Computed values

RuCp2 adsorbed on α-cristobalite SiO2(101) with 4.9 NH2 per nm², coverage 0.61 per nm², intact
functional: r2SCAN+rVV10
remark: the surface is metastable, as it has a lower form
shortest nonbonded distance from adsorbate Ru to surface H: 3.04 Å
largest change in Ru-C bond length on adsorption: 0.017 Å

InGaZnO4, recoiling O atom, layered, Ga/Zn-ordered structure, axes b < a < c, bonded to 2 Ga and 2 Zn, 182-atom cell at 0 K, kicked along [-0.03 -1 -0.16], 44° from pointing at a bonded neighbour, on a line that passes 0.7 Å from the Ga atom 3.9 Å ahead, one trajectory after a recoil of 17.2 eV
functional: r2SCAN molecular dynamics
remark: may be off, as a trajectory didn't conserve energy well
time of the highest potential energy: 105.5 fs
distance of the struck atom from its site (at the highest potential energy): 4.35 Å
closest Ga-Ga approach in the cell: 2.97 Å
closest Ga-In approach in the cell: 3.18 Å
closest Ga-O approach in the cell: 1.66 Å
closest Ga-Zn approach in the cell: 2.50 Å

F⁻-mediated splitting of SiF3-OSi(OH)3 (SiO2 model cluster) at its Si–O bond under aqueous conditions, 1 further explicit water, etchant at 1 mol/L, associative path
functional: ωB97M-V/SMD//B3LYP-D4
remark: this method missed its lab check; with so few waters the separated reactants lie too high, so the etchant seems too reactive
Gibbs energy of the reactant complex relative to the separated reactants (25 °C): -19.3 kJ/mol
Gibbs energy of the first transition state relative to the separated reactants (Si-F forms, 25 °C): -18.4 kJ/mol
Gibbs energy of the first intermediate relative to the separated reactants (adduct, 25 °C): -76.8 kJ/mol
Gibbs energy of the second transition state relative to the separated reactants (Si-O forms, 25 °C): -56.7 kJ/mol
Gibbs energy of the second intermediate relative to the separated reactants (adduct, 25 °C): -66.6 kJ/mol
Gibbs energy of the third transition state relative to the separated reactants (Si-O breaks and H transfer, 25 °C): -6.4 kJ/mol

luzonite Ga3AlAs4 (space group No. 215), Nb_Al, an ordered alloy
functional: r2SCAN
Bader charge of the Nb atom (defect charge +2): 1.48 e
Bader charge of the Nb atom (defect charge +1): 1.38 e
Bader charge of the Nb atom (defect charge 0): 1.23 e